transition-state theory on r2SCAN+rVV10 run on clean (110) facet of W, trimethylaluminium adsorbed on a full inhibitor layer of butanethiol (bound by BuSH → C4H9S* + ½ H2; 6.1 per nm²), cell footprint 1.48 nm², gas pressure set to 10 Pa (remark: not checked against measurements; with estimated vibrations) finished: log10 θeq of the intact molecule at 250 °C, neglecting reactions = -9.5
r2SCAN+rVV10 run on clean (111) facet of Cu, reaction Ru(dmpd)2 → C14H21Ru* + H* (by C-H scission; Ru(dmpd)2 = bis(2,4-dimethylpentadienyl)ruthenium) at a full inhibitor layer of butanethiol (bound by BuSH → C4H9S* + ½ H2; 6.1 per nm²), less one molecule per cell,, lateral cell area: 1.48 nm² (remark: not checked against measurements; a product has no bond to the surface, and might desorb; a surface atom is drawn up, over an unknown barrier) finished: ΔE_rxn (separated reactants → adsorbed products) = 1.75 eV
transition-state theory on optB88-vdW//r2SCAN+rVV10 run on bare TiN(100), reaction MoCl5 → MoCl4* + Cl* at a full inhibitor layer of octylphosphonic acid (bound by OctPO3H2 → PC8H18O3* + ½ H2; 5.0 per nm²), less one molecule per cell,, 1.78 nm² cell, gas at 10 Pa (remark: not checked against measurements; a product has no bond to the surface, and might desorb; an unconfirmed saddle; each molecule is taken to wait as the bound ion; the adsorbed precursor is ionized, so this holds only at about one per cell; the product can fall back, so it assumes a further step that takes 1 s; with estimated vibrations) finished: log10 of the net rate per site in s⁻¹ at 250 °C, ignoring competing reactions = 0.5, log10 of the net rate per site in s⁻¹ at 400 °C, ignoring competing reactions = -1.7, log10 of the net rate per site in s⁻¹ at 550 °C, ignoring competing reactions = -4.1
transition-state theory on optB88-vdW//r2SCAN+rVV10 run on distorted cubic TaN(100), bare, bis(ethylbenzene)molybdenum adsorbed, cell footprint 1.54 nm², gas pressure set to 10 Pa (remark: not checked against measurements; a structure isn't fully relaxed; its electronic state is in doubt; the adsorbed molecule has a nearly broken bond; the ideal slab's distortion is peculiar to this cell) finished: log10 θeq of the intact molecule at 250 °C, neglecting reactions = -1.2
r2SCAN+rVV10 run on wurtzite-type CoO(0001) surface with a bridging OH coverage of 5.7 nm⁻² (model of the native oxide of Co), inhibitor layer of ethanol (bound by EtOH + OH* → C2H5O* + H2O), lateral cell area: 1.40 nm² (remark: this method missed its lab check on layers' densities and losses) finished: mean reaction energy of the molecules added between 0 and 0.7 per nm² = -0.13 eV
r2SCAN+rVV10 run on β-Si3N4(0001) with 6.0 Si-H and 6.0 NH per nm², reaction Si-H* + MoF6 → Si-F* + MoHF5, 1.50 nm² cell (remark: this method missed its lab check on barriers; includes a rearrangement of the surface; the adsorbed molecule has a nearly broken bond) finished: activation energy from the adsorbed state = 2.19 eV
r2SCAN+rVV10 run on amorphous HfO2 with no terminating surface groups, reaction Ru(tmm)(CO)3 → RuC7H6O3* (in which its C bonds to the surface's O; Ru(tmm)(CO)3 = tricarbonyl(trimethylenemethane)ruthenium), lateral cell area: 1.19 nm² (remark: one patch of a glass that a learned potential made) finished: d_C-O (new bond, product state) = 1.37 Å
transition-state theory on r2SCAN+rVV10 run on clean (0001) facet of Ru, reaction Cu(hfac)2 → Cu(hfac)* + hfac* (Cu(hfac)2 = bis(hexafluoroacetylacetonato)copper) at a full inhibitor layer of aniline (bound by aniline → C6H6N* + ½ H2; 1.9 per nm²), cell footprint 1.57 nm², gas pressure set to 10 Pa (remark: not checked against measurements; from a constrained structure, not a true saddle; with estimated vibrations) finished: log10(k_−1/s⁻¹) for the reverse step at 250 °C = 6.6, base-10 logarithm of the reactive sticking coefficient, 250 °C = 0.0
transition-state theory on r2SCAN+rVV10 run on Mo(110) with a (2×1) array of threefold-coordinated O adatoms at a coverage of 0.5 ML, reaction Hf(NMe2)4 → C8H23HfN4* + H* (by C-H scission, on the surface's metal atoms; Hf(NMe2)4 = tetrakis(dimethylamido)hafnium) at a full inhibitor layer of butanethiol (bound by BuSH → C4H9S* + ½ H2; 5.0 per nm²), less one molecule per cell,, cell footprint 1.82 nm², gas pressure set to 10 Pa (remark: not checked against measurements; a product has no bond to the surface, and might desorb; an unconfirmed saddle; the inhibitors move aside, over an unknown barrier; the reference layer relaxed to a lower form; with estimated vibrations) finished: log10(k_−1/s⁻¹) for the reverse step at 250 °C = 10.0
r2SCAN+rVV10 run on AlN(0001), with NH2 on three in four of the top Al atoms and NH3 on the rest, carrying the product of Ru(chd)(CO)3 → Ru(chd)(CO)2* + CO, reaction Ru(chd)(CO)2* + H2 → RuH(CO)2(chd·H)*, 1.00 nm² cell (remark: not checked against measurements; the polar slab has an unscreened field; the surface rearranged as it relaxed) finished: activation energy from the adsorbed state = 0.47 eV, energy of the transition state with respect to the separated reactants = 0.09 eV, ΔE_rxn (separated reactants → adsorbed products) = -0.76 eV
transition-state theory on r2SCAN+rVV10 run on amorphous SiO2 with 4.1 OH/nm², reaction [C8H17O3P]H* + Hf(NMe2)4 → [C8H17O3P]Hf(NMe2)3* + HNMe2 (Hf(NMe2)4 = tetrakis(dimethylamido)hafnium) at a full inhibitor layer of octylphosphonic acid (bound by OctPO3H2 + OH* → PC8H18O3* + H2O; 4.1 per nm²), cell footprint 1.45 nm², gas pressure set to 10 Pa (remark: not checked against measurements; a product has no bond to the surface, and might desorb; one patch of a glass that a learned potential made; the slab has a lower form; with estimated vibrations) finished: log10(k_−1/s⁻¹) for the reverse step at 250 °C = 11.5
transition-state theory on r2SCAN+rVV10 run on Si(100)-(2×1), with one H on each dimer atom, carrying the product of Mo(cht)(CO)3 → Mo(cht)(CO)2* + CO, reaction Mo(cht)(CO)2* + H2 → MoH(CO)2(cht·H)* (and then MoC9H10O2 leaves to the gas), cell footprint 1.18 nm², gas pressure set to 10 Pa (remark: not checked against measurements; an upper limit; with estimated vibrations) finished: log10 of the net rate per site in s⁻¹ at 150 °C, ignoring competing reactions = -9.8, log10 of the net rate per site in s⁻¹ at 250 °C, ignoring competing reactions = -7.2, log10 of the net rate per site in s⁻¹ at 350 °C, ignoring competing reactions = -5.4, log10 of the net rate per site in s⁻¹ at 450 °C, ignoring competing reactions = -4.1
r2SCAN+rVV10 run on disordered RuO2 on Ru(0001) with an OH density of 3.8 nm⁻² (ruthenium native-oxide model), reaction Mo(NtBu)2(NMe2)2 → C12H29MoN4* + H* (by C-H scission; Mo(NtBu)2(NMe2)2 = bis(tert-butylimido)bis(dimethylamido)molybdenum), lateral cell area: 1.57 nm² (remark: not checked against measurements; one patch of a glass that a learned potential made) finished: energy change from isolated reactants to adsorbed products, surface annealed = -3.04 eV
transition-state theory on optB88-vdW//r2SCAN+rVV10 run on clean (111) facet of Pt, H2O adsorbed on a full inhibitor layer of butanal (bound by butanal → C4H7O* + ½ H2; 5.4 per nm²), cell footprint 1.67 nm², gas pressure set to 10 Pa (remark: r2SCAN+rVV10 missed its lab check on layers' densities and losses) finished: log10 θeq of the intact molecule at 250 °C, neglecting reactions = -11.4
transition-state theory on optB88-vdW//r2SCAN+rVV10 run on model native oxide of Mo: a-MoO3, 4.1 OH nm⁻², reaction O-H* + Ru(EtCp)2 → O-Ru(EtCp)* + EtCpH (Ru(EtCp)2 = bis(ethylcyclopentadienyl)ruthenium) at a full inhibitor layer of bis(dimethylamino)dimethylsilane (bound by SiMe2(NMe2)2 + H* → SiC4H12N* + C2H7N; 2.0 per nm²), less one molecule per cell,, cell footprint 1.46 nm², gas pressure set to 10 Pa (remark: not checked against measurements; from a constrained structure, not a true saddle; one patch of a glass that a learned potential made; the adsorbed precursor is ionized, so this holds only at about one per cell; with estimated vibrations) finished: base-10 logarithm of the unimolecular rate constant from the adsorbed state in s⁻¹ at 250 °C = -4.3
transition-state theory on r2SCAN+rVV10 run on amorphous TiO2 (4.1 OH/nm²) after O-H* + RuCp2 → O-Ru(C5H5)* + CpH, H2 adsorbed, lateral cell area: 1.46 nm² (remark: not checked against measurements; includes a rearrangement of the surface; one patch of a glass that a learned potential made) finished: Arrhenius activation energy for molecular desorption (250 °C) = 0.30 eV, log₁₀ of the Arrhenius prefactor for desorption of the intact molecule, in s⁻¹, at 250 °C = 15.4, log10(k_des/s⁻¹) for molecular desorption at 150 °C = 11.9, log10(k_des/s⁻¹) for molecular desorption at 250 °C = 12.5, log10(k_des/s⁻¹) for molecular desorption at 350 °C = 13.0
r2SCAN+rVV10 run on amorphous Al2O3 with 7.2 OH/nm², reaction C10H23OSi* + H2 → C10H24OSi + H* at a full inhibitor layer of (dimethylamino)dimethyl(octyl)silane (bound by SiMe2(nOct)(NMe2) + H* → SiC10H23* + C2H7N; 2.7 per nm²), lateral cell area: 1.11 nm² (remark: this method missed its lab check on layers' densities and losses; crowded by its periodic images; includes a surface proton's move; one patch of a glass that a learned potential made; the slab has a lower form) finished: activation energy from the adsorbed state = 1.82 eV
optB88-vdW//r2SCAN+rVV10 run on clean (0001) facet of Co, trimethoxy(propyl)silane adsorbed, lateral cell area: 1.47 nm² (remark: not checked against measurements) finished: E_ads of the molecule (negative = bound) = -1.34 eV